Calculated properties

Q: What does r²SCAN give for Tl2Mn2CrS6 in C2/m?
A: The formation energy is -0.79 eV per atom.